Calculated properties

TaSn2SSe5 (space group P3m1)
functional: HSE06+D3(BJ)
remark: doubtful: it includes the strain energy of another functional's geometry
heat of formation: -0.56 eV/atom

Ta2Nb2CN (space group P3m1)
functional: PBEsol
heat of formation: -0.80 eV/atom

Ca5Pb4Al (space group P4/mmm)
functional: PET-OMAD-S (machine-learned potential)
heat of formation: -0.49 eV/atom

RuNi3Ge2Si2 (space group Amm2)
functional: MS2
remark: doubtful: it includes the strain energy of another functional's geometry
heat of formation: -0.28 eV/atom

SiSeS (space group P2/m)
functional: MACE-MPA-0 (machine-learned potential)
heat of formation: -0.16 eV/atom

Pb2Hg2S3Te (space group Amm2)
functional: AM05
heat of formation: -0.34 eV/atom

HfSbS4 (space group C2/m)
functional: HSE06+D3(BJ)
remark: doubtful: it includes the strain energy of another functional's geometry
heat of formation: -1.02 eV/atom

MnSi6 (space group Cmcm)
functional: PBEsol
heat of formation: 0.12 eV/atom